Simulation summary

Q: What does DFT (PBEsol) give for a Co dopant on a Si site in C40 CrSi2 (P6222) (1 in every 18 substituted) (remark: doubtful)?
A: The substitution energy is 1.15 eV.

Task: estimate the HSE06 hybrid DFT result for a Hf dopant on a Zr site (7-fold site) in monoclinic Zr3CoSi3 (C2/m) (1 in every 18 substituted).
Answer: substitution energy 0.29 eV

Task: estimate the BEEF-vdW result for a Nb dopant on a Zr site in tetragonal ScZrBi (I4/mmm) (1 in every 10 substituted) (remark: doubtful: it includes the strain energy of another functional's geometry).
Answer: substitution energy 0.48 eV

Task: estimate the HSE06 hybrid DFT result for an As dopant on a Te site in cubic KHgTlTe (F-43m) (1 in every 8 substituted) (remark: doubtful: it includes the strain energy of another functional's geometry).
Answer: substitution energy 2.21 eV

Task: estimate the vdW-DF-C09 result for an Ag dopant on an Au site (4-fold site) in orthorhombic La2IrAu3Al4 (C222) (1 in every 9 substituted) (remark: doubtful: it includes the strain energy of another functional's geometry).
Answer: substitution energy 0.77 eV

Task: estimate the PET-OMat-S (machine-learned potential) result for a Mn dopant on a Rh site in tetragonal NbRh (P4/mmm) (1 in every 16 substituted).
Answer: substitution energy 1.32 eV

Task: estimate the SevenNet-0 (machine-learned potential) result for a Hf dopant on a Zr site (8-fold site) in hexagonal Zr5Ga3 (P63/mcm) (1 in every 20 substituted).
Answer: substitution energy 0.09 eV

Task: estimate the r2SCAN meta-GGA result for As substituting for Sn in Ti3Sn (Pm-3m) (1 in 8).
Answer: substitution energy -0.76 eV

Q: What does HSE06 hybrid DFT give for Al substituting for Pd in pyrite-type PdN2 (Pa-3) (1 in 16) (remark: doubtful: it includes the strain energy of another functional's geometry)?
A: The substitution energy is -0.97 eV.

Task: estimate the DFT (PBEsol) result for Pd substituting for Ir in L12 TaIr3 (Pm-3m) (1 in 24).
Answer: substitution energy 0.50 eV

Task: estimate the r2SCAN meta-GGA result for a W dopant on a Zr site in tetragonal ZrAgZn2 (P4/mmm) (1 in every 8 substituted).
Answer: substitution energy 1.46 eV

Q: What does r²SCAN-L give for Fe substituting for Ag in hcp Ag (P63/mmc) (1 in 36) (remark: doubtful: it includes the strain energy of another functional's geometry)?
A: The substitution energy is 1.55 eV.

Q: What does HSE06 hybrid DFT give for a Bi dopant on a Te site (site 1 of 3) in monoclinic Pb8Se3Te5 (P2/m) (1 in every 10 substituted)?
A: The substitution energy is 1.69 eV.

Q: What does HSE06 hybrid DFT give for Ag substituting for Rh in RhP3 (Im-3) (1 in 8)?
A: The substitution energy is 5.10 eV.

Task: estimate the DFT (PBEsol) result for Pd substituting for Ge in FeGe2 (I4/mcm) (1 in 16).
Answer: substitution energy 0.31 eV

Q: What does MACE-MPA-0 (machine-learned potential) give for a Ni dopant on a Ru site in cubic RuPd7 (Fm-3m) (1 in every 4 substituted)?
A: The substitution energy is -0.43 eV.

Q: What does r2SCAN meta-GGA give for a Sb dopant on a S site (4-fold site) in orthorhombic MgTa2S4 (Imm2) (1 in every 20 substituted)?
A: The substitution energy is 3.22 eV.

Q: What does PET-OMat-S (machine-learned potential) give for an In dopant on a Sn site in hexagonal NbNiSn (P63/mmc) (1 in every 12 substituted)?
A: The substitution energy is 0.31 eV.

Task: estimate the r2SCAN meta-GGA result for F substituting for O (site 5 of 5) in NaTePO5 (P-1) (1 in 20).
Answer: substitution energy 0.90 eV

Task: estimate the HSE06 hybrid DFT result for Hg substituting for In (14-fold site) in Ca4MgIn3 (R-3m) (1 in 12).
Answer: substitution energy -0.03 eV

Q: What does PET-MAD-S 1.6 (machine-learned potential) give for a Cu dopant on an Ag site in B11 TiAg (1 in every 16 substituted)?
A: The substitution energy is 0.30 eV.

Task: estimate the SevenNet-l3i5 (machine-learned potential) result for O substituting for C (next to 3 Hf and 3 Zr) in Hf3ZrC2N2 (R3m) (1 in 8).
Answer: substitution energy -2.87 eV

Task: estimate the HSE06 hybrid DFT result for a Te dopant on an As site (site 5 of 6) in triclinic In7As6Sb (P1) (1 in every 12 substituted) (remark: doubtful).
Answer: substitution energy 0.50 eV

Task: estimate the r²SCAN+D3(BJ)-ATM result for a S dopant on an O site (next to 1 Bi) in orthorhombic KBa2BiO5 (Immm) (1 in every 20 substituted).
Answer: substitution energy 1.68 eV